Calculated properties

With DD-RSH-CAM with spin-orbit coupling, we obtain for Al2GeSe4 in No. 166 a calculated E_g^dir − E_g (DD-RSH-CAM) of 0.63 eV.

Calculations on CdAl2SnAs4 in No. 82 with DD-RSH-CAM with spin-orbit coupling yield a calculated E_g^dir − E_g (DD-RSH-CAM) of 0.00 eV.